| Compound | Space group | Case | Theory | Remark | Result |
|---|---|---|---|---|---|
| LaCu2Sn2 | P4/nmm | (100) slab, film thickness 4.5 Å | DFT-r2SCAN | doubtful | density of states within about 0.2 eV of the Fermi level 0.282 states/eV per atom |
| Ga3Al2P5 | Cm | neutral Ga-on-Al antisite (Ga_Al) (site 2 of 2), supercell of 30 atoms | DFT-PBE | - | mean outward shift of the defect site's first shell of neighbours 0.006 Å; largest shift of a host atom 0.006 Å |